Relaxed structures from a DFT study of an ordered monolayer of the alkyne C12H5F17 (R-C≡CH → RCC* + ½ H2, R = 1H,1H,2H,2H-perfluorodecyl) on bare Co(0001)

They can include metastable forms, forms that only their symmetry keeps from distorting, and reference structures, such as a clean host or a free molecule. Many lattices were held, and may come from another functional. Learned potentials proposed many of the starting structures, and made any amorphous part.

A slab (24 C, 40 Co, 34 F and 8 H atoms, net moment 63 μB), relaxed in rev-vdW-DF2 with the first 20 atoms held:
106
Lattice="1.2316 10.6666 0 -4.9267 0 0 0 0 42" pbc="T T F"
Co -2.463 1.422 1
Co 0 1.422 1
Co -3.695 3.555 1
Co -1.232 3.555 1
Co -2.463 5.689 1
Co 0 5.689 1
Co -3.695 7.822 1
Co -1.232 7.822 1
Co -2.463 9.955 1
Co 0 9.955 1
Co -3.695 0.711 3.001
Co -1.232 0.711 3.001
Co -2.463 2.844 3.001
Co 0 2.844 3.001
Co -3.695 4.978 3.001
Co -1.232 4.978 3.001
Co -2.463 7.111 3.001
Co 0 7.111 3.001
Co -3.695 9.244 3.001
Co -1.232 9.244 3.001
Co -2.46 1.426 5.023
Co -0.006 1.437 5.043
Co -1.224 3.554 5.027
Co -2.472 5.693 5.05
Co 0.003 5.687 5.03
Co -3.68 7.822 5.003
Co -1.228 7.821 5.035
Co -2.461 9.955 4.997
Co 0.001 9.963 5.013
Co -3.699 3.565 5.061
Co -3.698 9.249 6.918
Co -1.244 9.268 6.944
Co -3.774 0.662 6.969
Co -1.228 0.675 7.021
Co 0.035 2.82 7.05
Co -2.47 2.908 7
Co -1.31 4.949 6.989
Co -2.427 7.125 7.021
Co 0.02 7.221 6.975
Co -3.719 4.994 7.059
C -2.438 1.352 8.193
C -0.024 5.727 8.218
C -3.601 1.996 8.516
C -1.13 6.488 8.489
H -2.612 7.676 9.521
H -0.262 2.813 9.738
C -1.767 7.001 9.755
C -4.242 2.256 9.851
H -0.279 0.303 10.034
H -3.042 5.28 10.115
H -1.013 7.607 10.288
H -3.557 2.889 10.441
C -4.499 0.934 10.6
C -2.258 5.854 10.641
H -3.556 0.378 10.728
H -1.427 5.173 10.879
F -3.908 7.226 11.681
F -1.351 1.92 11.816
C -2.83 6.389 11.939
C -0.153 1.235 11.965
F 0.466 4.727 12.267
F -0.212 9.936 12.271
F -1.892 7.146 12.599
F -4.221 2.058 12.659
F -2.372 4.271 12.884
C -3.335 5.242 12.87
F -2.996 9.877 12.854
C 0.803 10.651 12.859
C -0.808 0.317 14.348
F -1.882 1.158 14.323
C -3.686 5.62 14.347
F 0.223 6.528 14.307
F -0.328 3.863 14.695
F -0.973 9.084 14.723
F -4.675 0.96 14.921
F -2.59 6.195 14.917
F -3.134 3.476 15.243
C -4.13 4.406 15.245
F -3.749 8.931 15.276
C 0.087 9.752 15.26
F -2.56 0.32 16.732
C 0.48 4.786 16.737
F -0.558 5.671 16.734
C -0.259 10.14 16.749
F -1.036 2.986 17.114
F -1.671 8.257 17.158
F -0.419 0.119 17.292
F -3.351 5.383 17.285
C 0.08 3.567 17.645
F -3.831 2.659 17.651
F 0.475 8.088 17.722
C -0.603 8.925 17.682
C -0.233 3.95 19.132
F -1.265 4.84 19.153
C -0.949 9.325 19.159
F -2.011 10.179 19.155
F -1.749 2.139 19.578
F -2.368 7.433 19.631
F -4.058 4.527 19.695
F 0.126 9.949 19.722
C -0.645 2.756 20.053
C -1.318 8.135 20.105
F -4.575 1.855 20.168
F -0.265 7.305 20.267
F -0.924 3.251 21.282
F -1.652 8.648 21.312

A slab (24 C, 40 Co, 34 F and 8 H atoms, net moment 62.9 μB), relaxed in rev-vdW-DF2 with the first 20 atoms held:
106
Lattice="1.2316 10.6666 0 -4.9267 0 0 0 0 42" pbc="T T F"
Co -2.463 1.422 1
Co 0 1.422 1
Co -3.695 3.555 1
Co -1.232 3.555 1
Co -2.463 5.689 1
Co 0 5.689 1
Co -3.695 7.822 1
Co -1.232 7.822 1
Co -2.463 9.955 1
Co 0 9.955 1
Co -3.695 0.711 3.001
Co -1.232 0.711 3.001
Co -2.463 2.844 3.001
Co 0 2.844 3.001
Co -3.695 4.978 3.001
Co -1.232 4.978 3.001
Co -2.463 7.111 3.001
Co 0 7.111 3.001
Co -3.695 9.244 3.001
Co -1.232 9.244 3.001
Co -2.459 1.423 5.016
Co -0.009 1.433 5.036
Co -1.224 3.553 5.02
Co 0.005 5.684 5.029
Co -3.677 7.817 5.011
Co -1.227 7.817 5.042
Co -2.459 9.949 4.995
Co 0.003 9.959 5.014
Co -3.698 3.562 5.052
Co -2.467 5.692 5.051
Co -3.695 9.244 6.923
Co -3.777 0.657 6.951
Co -1.234 0.674 7.018
Co 0.034 2.818 7.033
Co -2.468 2.907 6.989
Co -1.298 4.945 6.99
Co -3.704 4.985 7.048
Co -2.412 7.115 7.046
Co 0.025 7.218 6.983
Co -1.244 9.261 6.95
C -2.459 1.357 8.178
C 0.007 5.718 8.204
C -3.629 2.002 8.485
C -1.111 6.445 8.518
H -0.337 2.785 9.673
H -2.694 7.28 9.736
H -0.3 0.24 9.827
C -4.321 2.226 9.803
C -1.678 6.863 9.852
H -1.042 7.677 10.246
H -3.661 2.836 10.444
H -2.306 4.862 10.438
C -4.592 0.87 10.476
H -3.64 0.346 10.641
C -1.695 5.688 10.841
H -0.672 5.314 11.002
F -1.716 1.36 11.573
C -0.378 1.056 11.797
F -3.608 6.48 12.004
C -2.28 6.109 12.177
F 0.096 9.506 12.246
F 0.148 2.124 12.485
F -1.621 7.209 12.675
F -2.722 10.002 12.719
C 0.923 10.481 12.745
F -2.99 3.945 12.77
C -2.219 4.974 13.247
F -0.925 4.537 13.314
C -0.684 0.127 14.232
F -1.857 0.827 14.238
F -3.891 5.981 14.607
C -2.684 5.355 14.697
F -4.624 0.906 14.756
F -3.527 8.661 14.897
F -0.8 8.942 14.872
F -3.768 3.287 15.18
F -1.768 6.223 15.214
C 0.389 9.538 15.16
F -1.629 3.489 15.74
C -2.829 4.136 15.682
C 0.451 9.915 16.685
F -1.62 0.306 16.893
F 0.431 5.151 17.033
F -3.198 10.293 16.979
C -3.284 4.531 17.136
F -1.16 8.268 17.361
F -3.931 7.77 17.54
F -4.438 2.507 17.674
F -2.376 5.399 17.67
C 0.069 8.764 17.678
C -3.448 3.327 18.133
F -2.282 2.624 18.179
C 0.034 9.203 19.182
F -0.99 10.085 19.352
F -3.72 9.815 19.517
C -3.803 3.764 19.599
F 0.051 4.606 19.576
F -1.255 7.292 19.883
F -2.734 4.415 20.14
F -0.388 1.99 20.2
F -4.014 7.241 20.249
C -0.175 8.037 20.202
F -3.183 1.679 20.634
C -4.17 2.596 20.575
F -0.366 8.575 21.429
F -4.349 3.122 21.81

A slab (24 C, 40 Co, 34 F and 8 H atoms, net moment 62.9 μB), relaxed in rev-vdW-DF2 with the first 20 atoms held:
106
Lattice="1.2316 10.6666 0 -4.9267 0 0 0 0 42" pbc="T T F"
Co -2.463 1.422 1
Co 0 1.422 1
Co -3.695 3.555 1
Co -1.232 3.555 1
Co -2.463 5.689 1
Co 0 5.689 1
Co -3.695 7.822 1
Co -1.232 7.822 1
Co -2.463 9.955 1
Co 0 9.955 1
Co -3.695 0.711 3.001
Co -1.232 0.711 3.001
Co -2.463 2.844 3.001
Co 0 2.844 3.001
Co -3.695 4.978 3.001
Co -1.232 4.978 3.001
Co -2.463 7.111 3.001
Co 0 7.111 3.001
Co -3.695 9.244 3.001
Co -1.232 9.244 3.001
Co -2.464 1.432 5.019
Co 0.003 1.434 5.006
Co -3.695 3.567 5.025
Co -1.236 3.55 5.008
Co -2.468 5.704 5.036
Co 0.002 5.694 5.025
Co -3.685 7.814 5.03
Co -2.454 9.958 5.031
Co -0.004 9.953 5.03
Co -1.232 7.828 5.064
Co -0.005 2.852 6.941
Co -3.68 9.208 6.936
Co -3.754 0.684 6.983
Co -1.162 0.674 6.976
Co -2.473 2.89 7.003
Co -1.305 4.935 6.956
Co -3.691 4.96 7.018
Co 0.004 7.203 7.019
Co -1.232 9.304 7.042
Co -2.409 7.11 7.054
C -2.448 1.514 8.184
C 0.022 5.649 8.179
C -2.457 0.185 8.502
C -1.15 6.266 8.524
H -1.639 9.103 9.648
H -2.761 6.965 9.788
C -1.228 10.112 9.805
C -1.778 6.473 9.875
H -2.572 4.441 10.103
H -0.187 9.966 10.137
H -4.223 0.544 10.525
H -1.12 7.148 10.45
C -1.929 5.151 10.652
H -0.942 4.687 10.803
C -3.264 0.158 10.91
H -2.698 1.005 11.328
F -3.254 8.888 11.509
F -3.871 5.872 11.806
C -2.561 5.451 11.998
C -2.316 9.797 11.988
F -1.163 9.088 12.247
F -3.52 3.352 12.585
F -1.891 6.485 12.614
F -1.368 3.652 13.008
C -2.591 4.267 13.018
F -0.312 0.376 13.079
C -2.844 10.361 13.339
F -3.147 0.587 13.799
F 0.87 8.417 14.006
F -3.975 5.577 14.445
C -3.094 9.277 14.449
C -2.912 4.721 14.492
F -1.929 8.591 14.624
F -1.821 5.39 14.966
F -4.422 2.988 15.117
F -2.252 2.644 15.456
C -3.252 3.572 15.505
F 0.272 10.594 15.683
C -3.536 9.832 15.848
F -2.532 10.619 16.334
F -0.023 8.019 16.505
F -2.783 7.836 16.939
C -3.838 8.699 16.903
C -3.404 4.074 16.993
F 0.581 5.062 17.015
F -2.211 4.59 17.404
F -0.074 2.4 17.616
F -2.854 2.001 18.036
C -3.823 2.962 18.021
F -0.144 10.174 18.31
C 0.841 9.231 18.359
F -2.94 9.812 18.823
F -0.803 7.624 19.031
F -3.596 7.109 19.365
C 0.416 8.122 19.383
C -4.018 3.477 19.489
F -0.092 4.403 19.512
F -2.865 4.059 19.926
F -0.614 1.742 20.178
C -4.395 2.366 20.527
F -3.413 1.448 20.642
C 0.304 8.615 20.864
F -0.539 9.665 20.964
F -3.415 8.972 21.352
F -0.179 7.597 21.613
F -4.576 2.959 21.73

A slab (12 C, 24 Co, 17 F and 4 H atoms, net moment 38.4 μB), relaxed in rev-vdW-DF2 with the first 12 atoms held:
57
Lattice="-1.2317 6.3999 0 -4.9267 0 0 0 0 42" pbc="T T F"
Co -4.927 1.422 1
Co -2.463 1.422 1
Co -3.695 3.555 1
Co -1.232 3.555 1
Co -4.927 5.689 1
Co -2.463 5.689 1
Co -3.695 0.711 3.001
Co -1.232 0.711 3.001
Co -4.927 2.844 3.001
Co -2.463 2.844 3.001
Co -3.695 4.978 3.001
Co -1.232 4.978 3.001
Co -4.922 1.417 5.003
Co -2.458 1.432 5.025
Co -3.691 3.558 5.036
Co -4.92 5.683 5.044
Co -2.448 5.688 5.009
Co -1.236 3.565 5.053
Co -3.68 0.702 6.943
Co -1.222 0.712 6.927
Co -4.946 2.763 6.981
Co -2.482 2.842 7.029
Co -3.624 5.019 7.009
Co -1.217 5.008 7.048
C -4.966 4.28 8.246
C -3.837 3.562 8.503
H -2.135 2.68 9.475
H -4.352 1.24 9.656
C -3.14 3.061 9.739
C -3.949 1.938 10.414
H -2.983 3.909 10.427
F -2.086 0.472 10.626
H -4.799 2.353 10.977
C -3.064 1.142 11.35
F -5.609 5.574 11.314
C -3.843 0.084 12.194
F -2.407 1.994 12.213
F -3.249 5.029 12.641
F -4.862 0.745 12.823
F -5.581 3.732 13.269
C -4.254 5.708 13.279
F -2.483 0.218 14.135
C -5.081 4.671 14.126
F -3.242 3.251 14.642
F -1.183 5.333 14.727
C -4.259 3.934 15.246
F -0.702 1.977 15.279
C -5.086 2.913 16.109
F -3.744 4.872 16.09
F -3.254 1.457 16.599
F -1.159 3.594 16.744
C -4.255 2.162 17.204
F -0.671 0.165 17.313
C -5.056 1.137 18.076
F -3.714 3.076 18.06
F -1.107 1.748 18.777
F -4.19 0.568 18.947

A slab (12 C, 24 Co, 17 F and 4 H atoms, net moment 38 μB), relaxed in rev-vdW-DF2 with the first 12 atoms held:
57
Lattice="-1.2317 6.3999 0 -4.9267 0 0 0 0 42" pbc="T T F"
Co -4.927 1.422 1
Co -2.463 1.422 1
Co -3.695 3.555 1
Co -1.232 3.555 1
Co -4.927 5.689 1
Co -2.463 5.689 1
Co -3.695 0.711 3.001
Co -1.232 0.711 3.001
Co -4.927 2.844 3.001
Co -2.463 2.844 3.001
Co -3.695 4.978 3.001
Co -1.232 4.978 3.001
Co -4.926 1.416 5.004
Co -2.463 1.427 5.023
Co -3.692 3.554 5.027
Co -1.241 3.567 5.045
Co -2.452 5.684 5.027
Co -4.924 5.684 5.053
Co -1.236 0.71 6.934
Co -3.71 0.727 6.957
Co -5.01 2.8 6.964
Co -2.471 2.817 7.033
Co -3.684 5.071 7.013
Co -1.186 4.979 7.06
C -3.697 3.531 8.179
C -4.853 4.192 8.515
H -1.475 2.377 9.753
H -1.522 4.925 9.796
C -5.507 4.355 9.868
C -0.838 2.955 10.447
H -4.824 4.924 10.524
H -4.809 2.42 10.556
F -2.627 0.906 11.615
F -2.779 3.582 11.68
C -1.523 2.998 11.792
F -0.519 0.905 12.304
C -1.713 1.568 12.404
F -0.809 3.766 12.679
F -4.563 5.83 13.747
C -2.188 1.522 13.898
F -3.369 2.204 13.977
F -2.43 5.808 14.357
C -2.381 0.075 14.482
F -1.257 2.154 14.668
F -5.412 4.486 15.946
C -2.819 0.043 15.992
F -3.975 0.759 16.113
F -3.239 4.201 16.278
C -4.309 4.999 16.56
F -1.85 0.633 16.749
C -4.543 4.958 18.11
F -1.231 3.165 18.162
F -4.043 2.624 18.402
F -5.518 5.854 18.44
C -4.975 3.562 18.673
F -3.39 5.303 18.751
F -5.103 3.67 20.016

A slab (12 C, 24 Co, 17 F and 4 H atoms, net moment 38.1 μB), relaxed in rev-vdW-DF2 with the first 12 atoms held:
57
Lattice="-1.2317 6.3999 0 -4.9267 0 0 0 0 42" pbc="T T F"
Co -4.927 1.422 1
Co -2.463 1.422 1
Co -3.695 3.555 1
Co -1.232 3.555 1
Co -4.927 5.689 1
Co -2.463 5.689 1
Co -3.695 0.711 3.001
Co -1.232 0.711 3.001
Co -4.927 2.844 3.001
Co -2.463 2.844 3.001
Co -3.695 4.978 3.001
Co -1.232 4.978 3.001
Co -4.926 1.424 5.03
Co -3.693 3.555 5.039
Co -1.247 3.552 5.024
Co -4.928 5.683 5.012
Co -2.46 5.704 5.021
Co -2.457 1.428 5.052
Co -3.668 5.006 6.941
Co -1.236 4.968 6.941
Co -3.613 0.658 6.992
Co -1.217 0.703 7.042
Co -2.514 2.839 7.041
Co -4.94 2.948 6.997
C -4.92 1.424 8.189
C -3.782 2.114 8.525
H -2.691 4.513 9.561
H -2.134 2.076 9.897
C -3.188 2.402 9.886
C -3.266 3.889 10.272
H -4.31 4.242 10.266
H -3.728 1.799 10.635
F -1.87 6.291 11.409
F -1.365 3.662 11.674
C -2.691 4.078 11.659
F -3.992 6.038 11.998
C -2.726 5.548 12.187
F -3.369 3.291 12.559
F -5.089 1.488 13.5
C -2.347 5.701 13.704
F -1.134 5.105 13.895
F -2.297 1.316 14.08
C -1.058 0.773 14.241
F -3.288 5.045 14.441
F -4.528 3.027 15.69
C -0.639 0.883 15.753
F -4.317 0.349 15.884
F -1.787 2.969 16.049
C -0.603 2.347 16.317
F -1.514 0.164 16.516
C -5.297 2.417 17.868
F -3.704 4.22 17.972
F -5.836 4.754 18.007
F -4.288 1.57 18.225
C -4.924 3.839 18.403
F -1.513 2.031 18.502
F -4.908 3.797 19.755

A slab (24 Co atoms, net moment 39.7 μB), relaxed in rev-vdW-DF2 with the first 12 atoms held:
24
Lattice="-1.2317 6.3999 0 -4.9267 0 0 0 0 42" pbc="T T F"
Co -4.927 1.422 1
Co -2.463 1.422 1
Co -3.695 3.555 1
Co -1.232 3.555 1
Co -4.927 5.689 1
Co -2.463 5.689 1
Co -3.695 0.711 3.001
Co -1.232 0.711 3.001
Co -4.927 2.844 3.001
Co -2.463 2.844 3.001
Co -3.695 4.978 3.001
Co -1.232 4.978 3.001
Co -4.923 1.422 5.047
Co -2.46 1.421 5.045
Co -3.691 3.554 5.043
Co -1.227 3.554 5.042
Co -4.923 5.688 5.044
Co -2.461 5.687 5.044
Co -3.694 0.71 6.982
Co -1.228 0.71 6.982
Co -4.924 2.845 6.982
Co -2.461 2.845 6.981
Co -3.693 4.978 6.982
Co -1.23 4.977 6.983

A slab (12 C, 28 Co, 17 F and 4 H atoms, net moment 44.3 μB), relaxed in rev-vdW-DF2 with the first 14 atoms held:
61
Lattice="-6.1583 2.1333 0 -4.9267 -4.2666 0 0 0 42" pbc="T T F"
Co -7.39 -2.844 1
Co -4.927 -2.844 1
Co -8.622 -0.711 1
Co -6.158 -0.711 1
Co -3.695 -0.711 1
Co -1.232 -0.711 1
Co -4.927 1.422 1
Co -6.158 -3.555 3.001
Co -9.853 -1.422 3.001
Co -7.39 -1.422 3.001
Co -4.927 -1.422 3.001
Co -2.463 -1.422 3.001
Co -6.158 0.711 3.001
Co -3.695 0.711 3.001
Co -7.391 -2.841 5.015
Co -4.933 -2.836 5.032
Co -8.615 -0.706 5.01
Co -6.149 -0.707 5.043
Co -3.697 -0.721 5.028
Co -4.937 1.416 5.031
Co -1.225 -0.712 5.056
Co -7.389 -1.405 6.941
Co -3.692 0.679 6.94
Co -6.25 -3.594 7.019
Co -9.775 -1.47 6.964
Co -4.924 -1.384 7.05
Co -2.465 -1.444 6.966
Co -6.166 0.741 7.062
C -4.918 -2.814 8.183
C -4.872 -4.149 8.507
H -8.703 -2.111 9.624
H -5.789 0.476 9.713
C -5.858 1.57 9.837
C -9.474 -2.137 10.416
H -0.548 -0.359 10.514
H -9.626 -1.101 10.761
F -3.646 0.034 11.099
F -6.693 -2.235 11.178
C -3.993 1.299 11.551
C -7.642 -2.31 12.174
F -7.978 -1.033 12.537
F -4.933 1.123 12.542
F -1.7 -0.024 13.015
F -4.773 -2.28 13.061
C -7.006 -3.036 13.409
C -5.749 -2.307 14.021
F -6.093 -1.027 14.34
F -7.959 -3.146 14.377
F -2.948 -2.153 14.963
F -10.974 -2.139 15.014
C -5.166 -2.989 15.316
C -3.914 -2.253 15.924
F -6.144 -3.008 16.269
F -4.291 -0.997 16.305
F -8.983 -2.066 16.798
F -7.234 0.108 16.928
C -9.439 -0.835 17.168
C -8.234 -0.074 17.819
F -4.232 -3.121 18.135
F -2.458 -1.006 18.302
F -7.765 -0.823 18.843

A slab (12 C, 28 Co, 17 F and 4 H atoms, net moment 44.4 μB), relaxed in rev-vdW-DF2 with the first 14 atoms held:
61
Lattice="-6.1583 2.1333 0 -4.9267 -4.2666 0 0 0 42" pbc="T T F"
Co -7.39 -2.844 1
Co -4.927 -2.844 1
Co -8.622 -0.711 1
Co -6.158 -0.711 1
Co -3.695 -0.711 1
Co -1.232 -0.711 1
Co -4.927 1.422 1
Co -6.158 -3.555 3.001
Co -9.853 -1.422 3.001
Co -7.39 -1.422 3.001
Co -4.927 -1.422 3.001
Co -2.463 -1.422 3.001
Co -6.158 0.711 3.001
Co -3.695 0.711 3.001
Co -7.396 -2.85 5.01
Co -4.921 -2.843 5.028
Co -8.632 -0.715 5.034
Co -6.163 -0.703 5.046
Co -3.702 -0.708 5.017
Co -1.226 -0.717 5.037
Co -4.936 1.43 5.046
Co -6.138 -3.531 6.942
Co -3.718 0.708 6.947
Co -7.321 -1.477 6.989
Co -4.913 -1.409 6.958
Co -2.461 -1.321 6.991
Co -9.895 -1.435 7.055
Co -6.186 0.693 7.055
C -8.65 -0.72 8.181
C -7.488 -0.06 8.509
H -6.191 1.073 9.835
C -6.863 0.198 9.863
H -6.215 -0.669 10.087
F -2.953 0.074 10.146
H -8.738 -0.346 10.841
C -7.88 0.325 11.012
C -2.249 -0.405 11.236
F -6.133 -3.786 11.45
F -9.307 -2.618 11.972
H -7.396 0.016 11.95
F -4.313 -1.105 12.161
C -3.202 -0.36 12.478
C -3.688 1.041 12.986
F -7.523 -2.464 13.29
F -2.546 -0.973 13.514
F -4.438 -3.321 13.894
F -5.767 0.311 13.899
C -4.624 0.972 14.257
C -9.954 -1.902 14.864
F -8.818 -1.241 15.233
F -3.986 0.266 15.233
F -5.837 -2.032 15.734
F -0.937 -0.545 15.799
C -10.892 -1.987 16.129
C -5.168 -2.726 16.702
F -4.059 -2.024 17.072
F -5.306 1.604 17.116
F -7.27 -3.418 17.654
C -6.114 -2.785 17.949
F -6.399 -1.514 18.317
F -5.518 -3.412 18.985

A slab (12 C, 28 Co, 17 F and 4 H atoms, net moment 44.3 μB), relaxed in rev-vdW-DF2 with the first 14 atoms held:
61
Lattice="-6.1583 2.1333 0 -4.9267 -4.2666 0 0 0 42" pbc="T T F"
Co -7.39 -2.844 1
Co -4.927 -2.844 1
Co -8.622 -0.711 1
Co -6.158 -0.711 1
Co -3.695 -0.711 1
Co -1.232 -0.711 1
Co -4.927 1.422 1
Co -6.158 -3.555 3.001
Co -9.853 -1.422 3.001
Co -7.39 -1.422 3.001
Co -4.927 -1.422 3.001
Co -2.463 -1.422 3.001
Co -6.158 0.711 3.001
Co -3.695 0.711 3.001
Co -7.391 -2.837 5.035
Co -4.923 -2.843 5.018
Co -8.613 -0.708 5.046
Co -6.16 -0.718 5.025
Co -3.688 -0.714 5.048
Co -1.24 -0.715 5.038
Co -4.929 1.428 5.011
Co -9.848 -1.405 6.948
Co -6.148 0.68 6.941
Co -6.077 -3.609 6.994
Co -7.381 -1.381 7.046
Co -4.925 -1.443 6.958
Co -3.777 0.677 6.996
Co -2.469 -1.393 7.051
C -7.384 -2.799 8.19
C -2.458 0.137 8.515
H -2.161 -1.656 9.68
C -2.427 -0.595 9.836
H -4.58 -0.965 9.989
F -4.893 1.494 10.185
H -1.621 -0.157 10.45
C -3.753 -0.581 10.612
C -4.173 0.787 11.134
F -8.006 -2.699 11.464
H -3.644 -1.26 11.472
F -6.211 0.003 12.073
F -4.751 -3.52 12.217
C -5.058 0.674 12.415
C -10.388 -2.264 13.13
F -4.364 -0.078 13.324
F -9.265 -1.706 13.668
F -1.62 -0.327 13.694
C -6.538 1.797 14.27
F -5.094 -2.279 14.764
F -6.349 0.589 14.874
C -5.249 -3.491 15.372
F -7.5 -2.739 15.613
F -10.323 -1.605 16.164
C -6.526 -3.422 16.282
F -2.045 -0.422 16.532
F -5.453 -1.625 17.458
C -6.26 -2.711 17.655
F -8.037 -1.1 17.771
C -7.556 -2.207 18.374
F -3.582 1.097 18.363
F -5.631 -3.587 18.487
F -7.257 -1.904 19.656
